Computed values

| compound | symmetry | case | functional | result |
|---|---|---|---|---|
| C₂H₈ClN | C2/m | - | HSE06+D3 | average nearest-neighbor distance at the 2-coordinate Cl site 2.081 Å |
| Ag | - | -0.75% biaxial strain parallel to (111) | MS-PBEl | density of states N(E) averaged over approximately EF ± 0.2 eV 0.261 states/eV per atom; average vF 14.38 10⁵ m/s |